FeCo<sub>4</sub>Zn<sub>2</sub>Sn (P4/mmm, tetragonal) was studied in PBEsol, where its formation energy equals -0.02 eV per atom.
ZrTiVN<sub>4</sub> (Cmc2<sub>1</sub>, orthorhombic) was studied in PET-OMat-S (machine-learned potential), where its formation energy equals -1.35 eV per atom.
In<sub>2</sub>Ge<sub>3</sub>S<sub>3</sub>Te<sub>3</sub> (R3m, rhombohedral) was studied in LDA (remark: doubtful: it includes the strain energy of another functional's geometry), where its formation energy equals -0.24 eV per atom.
Within MS2, PdSBr (C2/m, monoclinic) (remark: doubtful: it includes the strain energy of another functional's geometry) is found to have a formation energy of -0.35 eV per atom.
Within PET-OMAD-S (machine-learned potential), PtHg<sub>8</sub> (I4/mmm, tetragonal) is found to have a formation energy of 0.08 eV per atom.
CsCl-type BaO was studied in LDA (remark: doubtful: it includes the strain energy of another functional's geometry), where its formation energy equals -2.52 eV per atom. When BaO (Fm-3m) is measured, the formation enthalpy is -133.4 kcal/mol, or -2.892 eV/atom (heat of oxidation per mole of metal).
CaTiCl5 (C2/c) was studied in LDA (remark: doubtful: it includes the strain energy of another functional's geometry), where its formation energy equals -2.05 eV per atom.
Fe7Pt3PdNi3 (P4mm) was studied in rev-vdW-DF2 (remark: doubtful: it includes the strain energy of another functional's geometry), where its formation energy equals -0.07 eV per atom.
L10 CoNi (P4/mmm) (started as Cmmm) was studied in MS1, where its formation energy equals -0.07 eV per atom.
Within PBEsol, Au<sub>5</sub>In (P2/m, monoclinic) is found to have a formation energy of -0.09 eV per atom.
Within PBEsol, ZrNi<sub>2</sub>In<sub>5</sub> (I4/mmm, tetragonal) is found to have a formation energy of -0.22 eV per atom.
LuAuTe₂ (R3̄m) was studied in PET-MAD-S 1.6 (machine-learned potential), where its formation energy equals -0.77 eV per atom.
Y<sub>5</sub>N (R-3m, rhombohedral) was studied in LDA (remark: doubtful: it includes the strain energy of another functional's geometry), where its formation energy equals -0.71 eV per atom.
Within PET-OMat-S (machine-learned potential), Sc<sub>2</sub>TiZnN (P4/mmm, tetragonal) is found to have a formation energy of -0.95 eV per atom.
Within LDA, Sn<sub>3</sub>Ge<sub>2</sub>C<sub>7</sub> (P3m1, trigonal) (remark: doubtful: it includes the strain energy of another functional's geometry) is found to have a formation energy of 1.02 eV per atom.
Within SOGGA, Ru3Co4Ni (Pm) (remark: doubtful: it includes the strain energy of another functional's geometry) is found to have a formation energy of 0.15 eV per atom.
K<sub>3</sub>OsS<sub>4</sub> (I4/mmm, tetragonal) was studied in LDA (remark: doubtful: it includes the strain energy of another functional's geometry), where its formation energy equals -0.76 eV per atom.
AgAu<sub>2</sub>AsTe<sub>4</sub> (I-42m, tetragonal) was studied in PET-MAD-S 1.6 (machine-learned potential), where its formation energy equals 0.03 eV per atom.
NaInTe (Cmcm, orthorhombic) was studied in r2SCAN, where its formation energy equals -0.74 eV per atom.
Within MACE-MPA-0 (machine-learned potential), In<sub>2</sub>Ga<sub>5</sub>P<sub>7</sub> (R3m, rhombohedral) is found to have a formation energy of -0.34 eV per atom.
Ti2ZrO6 (P-3m1) was studied in PBEsol, where its formation energy equals -3.10 eV per atom.
Within HSE06, Rb<sub>3</sub>SiTe<sub>3</sub> (C2/m, monoclinic) is found to have a formation energy of -0.93 eV per atom.
Ge<sub>3</sub>C<sub>4</sub> (C2/m, monoclinic) was studied in rMS-RPBEl (remark: doubtful: it includes the strain energy of another functional's geometry), where its formation energy equals 0.56 eV per atom.
Ti<sub>3</sub>Te<sub>4</sub> (R-3m, rhombohedral) was studied in rev-vdW-DF2, where its formation energy equals -0.45 eV per atom.
ordered W<sub>0.5</sub>Mo<sub>0.5</sub>S<sub>2</sub> (P-6m2, hexagonal) was studied in RPA@r2SCAN (remark: doubtful: it includes the strain energy of another functional's geometry), where its formation energy equals -1.02 eV per atom.
Sr<sub>4</sub>Hg<sub>5</sub>La (P4/mmm, tetragonal) was studied in MACE-MPA-0 (machine-learned potential), where its formation energy equals -0.53 eV per atom.
Within HSE06, CaAg<sub>2</sub>SnSe<sub>4</sub> (I-42m, tetragonal) is found to have a formation energy of -0.76 eV per atom.
CrPt<sub>4</sub>Ag<sub>3</sub> (I4/mmm, tetragonal) was studied in r2SCAN (remark: doubtful: it includes the strain energy of another functional's geometry), where its formation energy equals -0.08 eV per atom.
Zr<sub>3</sub>SiO<sub>8</sub> (I-42m, tetragonal) was studied in vdW-DF2, where its formation energy equals -3.59 eV per atom.
ZrWNbC<sub>3</sub> (P3m1, trigonal) was studied in PBEsol, where its formation energy equals -0.51 eV per atom.
Within optB86b-vdW, Cu₂ZnTiS₂Se₂ (Fmm2, No. 42) (remark: doubtful: it includes the strain energy of another functional's geometry) is found to have a formation energy of -0.70 eV per atom.
Within r2SCAN, La2Pd (Pnma) is found to have a formation energy of -0.58 eV per atom.